Computed values

At the DFT (r2SCAN) level, cubic NbN (niobium mononitride) (space group Fm3̄m) (in compression along [100], other stresses relaxed) (remark: not checked against measurements; in r2SCAN the structure is unstable, or nearly so, even before it's strained; earlier instabilities weren't tested) shows an ideal compressive strength (first peak of the true stress) of 431.2 GPa, an engineering compressive strain at the peak stress of 23.5 % and a ratio of the ideal strength to the Young's modulus of 0.665.